DFT results

HSE gives the (101) facet of PdCo2Ge2 (space group P4/mbm) (t_film = 8.8 Å) a density of states within about 0.2 eV of the Fermi level of 0.185 states/eV per atom, a spin polarisation near the Fermi level of 13.36 % and a largest spin moment on one atom of 1.873 μB. HSE predicts that a free-standing 2D crystal of Hf2ZrS2Se4 has an ionization potential of 6.38 eV. TM gives ZrAgZn2 (space group Fm-3m) a density of states within about 0.4 eV of the Fermi level of 0.423 states/eV per atom. r²SCAN predicts that the Zn_Ga defect in TiMoGa (space group I4mm) (substitution level 1/9) has a substitution energy of 0.92 eV. r²SCAN predicts that the (0001) facet of Ta2Nb5 (space group R-3m) (t_film = 19.9 Å) has a work function of 3.92 eV. HSE predicts that the neutral Mg_Ge defect in Mg2ScGe (space group P4/mmm) (32-atom supercell) has a density of states within about 0.4 eV of the Fermi level of 0.306 states/eV per atom. HISS gives the (100) facet of LaRhNiP2 (space group P4/nmm) (t_film = 8.1 Å) a calculated band gap of 0.00 eV. HSE gives NaSr2Ta3O9 (space group P-3m1) a density of states within about 0.4 eV of the Fermi level of 0.168 states/eV per atom. r²SCAN predicts that the neutral V_Hf defect in HfGaS (space group P4/nmm) (24-atom supercell) has a mean outward shift of the defect site's first shell of neighbours of 0.049 Å and a largest shift of a host atom of 0.161 Å. r²SCAN gives the neutral Pt_Ni defect (site 1 of 3) in PtNi3O6 (space group R3) (relative to the pure elements, supercell of 40 atoms) a defect formation energy of 1.50 eV. HSE predicts that the Sn_Sb defect (next to 1 Al and 3 In) in In5AlAs4Sb2 (space group P1) (substitution level 1/4) has a calculated gap between filled and empty levels of 0.000 eV. r²SCAN predicts that the Si_Sn defect in ZrRu2Sn (space group Fm-3m) (substitution level 1/8) has a density of states within about 0.4 eV of the Fermi level of 0.195 states/eV per atom. PET-OMAD-S (machine-learned potential) gives the (100) facet of Hf2Al (space group I4/mcm) (t_film = 6.8 Å) a surface energy of 2.07 J/m². GGA-PBEsol predicts that the Lu_Ca defect in powellite (CaMoO4) (dopant: Lu, 25%) has a net spin moment of the cell of 0.998 μB and a largest spin moment on one atom of 0.170 μB. r2SCAN+D3(BJ) gives the (110) facet of MoRh4Pt4 (space group I4/mmm) (t_film = 11.5 Å) a work function of 5.13 eV. HSE gives Hg2Zn2SeTe3 (space group P-4m2) a calculated widest gap near the Fermi level of 0.651 eV and a calculated gap between filled and empty levels of 0.651 eV. r²SCAN gives the Zn_Pd defect in CaPd2Au4 (space group I4/mmm) (substitution level 1/8) a lattice constant a of 6.959 Å, a lattice constant c of 5.343 Å, a mean distance from the doped site to its 10 nearest neighbours of 2.788 Å and a change in volume per atom of -0.210 %. HSEsol gives the (11-20) surface of CsSrBr3 (space group R3c) (8.4 Å film) an electron affinity of 2.00 eV. r²SCAN gives a neutral Ba vacancy in Ba2Lu2O5 (space group Ima2) (36-atom cell, from the pure elements) a defect formation energy of 8.11 eV. HSE predicts that the (101) facet of Ba9In4 (space group I4/m) (t_film = 16.2 Å) has a work function of 2.24 eV. r²SCAN gives Zn4O3S (space group I-42m) a lattice constant a of 4.790 Å and a lattice constant c of 9.394 Å. MACE-MPA-0 (machine-learned potential) predicts that the neutral V_Co defect in MnCoGe (space group P31m) (relative to the pure elements, supercell of 27 atoms) has a defect formation energy of 0.84 eV. HSE predicts that In6NP3As2 (space group Cm) has a calculated gap between filled and empty levels of 0.055 eV. rev-vdW-DF2 predicts that a free-standing 2D crystal of ordered W0.5Mo0.5Te2 (space group Pmn2_1) (2L) has a calculated band gap of 0.00 eV. GGA-PBEsol gives the (010) facet of HfPtSi2 (space group Pmn2_1) (t_film = 5.7 Å) (remark: doubtful) a density of states within about 0.2 eV of the Fermi level of 0.432 states/eV per atom. HSE03 predicts that a neutral Sr vacancy in SrMg5 (space group P4/mmm) (54-atom cell) has a density of states within about 0.4 eV of the Fermi level of 0.456 states/eV per atom. HSE predicts that the Bi_Se defect in a sheet of ordered GaSe0.5S0.5 (substitution level 1/8) has a substitution energy of 2.68 eV. HSE gives the (11-20) facet of ordered Ba0.5Sr0.5CuSi (space group P-3m1) (t_film = 4.1 Å) (remark: doubtful) a work function of 2.81 eV. rSCAN predicts that Ni2SiO4 (space group Fd-3m) has a net moment of 0.57 μB per atom. r2SCAN+SOC gives Ag5Cu4 (space group I4/mmm) (remark: doubtful: it includes the strain energy of another functional's geometry) an energy of formation of 0.05 eV per atom. HSEsol gives WRuNi2 (space group P4/mmm) a bulk modulus of 316 GPa. r2SCAN+rVV10 gives the Ag_Ga defect in Ga2Te5 (space group I4/m) (substitution level 1/8) (remark: doubtful: it includes the strain energy of another functional's geometry) a substitution energy of 2.01 eV.